DFT results

[r²SCAN] Au2CuF12 in C2/c: elastic constant (C46) = -4.3 GPa